Task: estimate the TASK result for orthorhombic CdPb5S3Se3 (space group No. 25).
Answer: calculated largest spacing between adjacent energy levels near the Fermi level 1.315 eV and calculated energy gap between occupied and unoccupied states 1.315 eV

Q: What does HSE06 give for the (11-20) surface of rhombohedral Y2MgGeO6 (space group No. 148) (film 8.1 angstroms in thickness)?
A: The E_surf is 1.1 J/m^2.

Task: estimate the BEEF-vdW result for the (101) surface of tetragonal ordered SrMg0.8Zn0.2 (space group No. 123) (film 15.9 angstroms in thickness).
Answer: electronic DOS in a window of about ±0.2 eV centered on the Fermi energy 0.992 states/eV per atom

Q: What does WC give for cubic hafnium germanide HfGe (space group No. 225)?
A: The electronic DOS in a window of about ±0.2 eV centered on the Fermi energy is 0.275 states/eV per atom and the mean Fermi velocity ⟨vF⟩ is 4.847 10⁵ m/s.

Task: estimate the HSE06 result for Sb substituting for Ge in K3H2GeNO3 (space group P-1) (1 in 4).
Answer: calculated largest spacing between adjacent energy levels near the Fermi level 1.924 eV, calculated energy gap between occupied and unoccupied states 1.697 eV, cell spin magnetic moment 1 μB and maximum local spin moment 0.221 μB

Q: What does PBEsol give for Cl substituting for Se in a sheet of TaSe2 (1 in 24)?
A: The work function Φ is 5.4 eV.

Q: What does ωB97X give for 4H-germanium?
A: The calculated largest spacing between adjacent energy levels near the Fermi level is 4.749 eV and the calculated energy gap between occupied and unoccupied states is 4.749 eV.

Q: What does r2SCAN give for tetragonal intermetallic YAu4Sn (space group No. 123)?
A: The electronic DOS in a window of about ±0.2 eV centered on the Fermi energy is 0.343 states/eV per atom.

Q: What does BEEF-vdW give for the (010) surface of orthorhombic intermetallic Zr2ZnAl (space group No. 38) (film 8.4 angstroms in thickness)?
A: The electronic DOS in a window of about ±0.2 eV centered on the Fermi energy is 1.223 states/eV per atom.

Q: What does HSE06 give for the (110) surface of tetragonal intermetallic Co2AgAl3 (space group No. 123) (film 8.0 angstroms in thickness)?
A: The electronic DOS in a window of about ±0.2 eV centered on the Fermi energy is 0.332 states/eV per atom.

Q: What does EAM (force field) give for the (110) surface of AgCuAl3 (space group I4mm) (5.9 Å film)?
A: The E_surf is 1.1 J/m^2.

Q: What does PBEsol give for the (11-20) surface of hexagonal Ti4C2AsP (space group No. 187) (film 4.7 angstroms in thickness) (remark: doubtful)?
A: The electronic DOS in a window of about ±0.2 eV centered on the Fermi energy is 0.511 states/eV per atom.

Q: What does HSE06 give for the (111) surface of Ti2Rh6B (space group Fm-3m) (9.0 Å film) (remark: doubtful: it includes the strain energy of another functional's geometry)?
A: The E_surf is 2.5 J/m^2.

Q: What does SevenNet-l3i5 (machine-learned potential) give for orthorhombic intermetallic MgNi2Pd2Ag4 (space group No. 71)?
A: The S-wave velocity of the polycrystalline material is 1.892 km s⁻¹ and the ΘD (elastic) is 253.2 K.

Task: estimate the MS-PBEl result for the (10-10) surface of hexagonal intermetallic Pt3Sn (space group No. 194) (film 9.8 angstroms in thickness).
Answer: electronic DOS in a window of about ±0.2 eV centered on the Fermi energy 0.875 states/eV per atom

Q: What does r2SCAN+rVV10 give for Y_Nb in ferroelectric lithium niobate (space group No. 161) (1/8 substitution)?
A: The cell spin magnetic moment is 2 μB and the maximum local spin moment is 0.739 μB.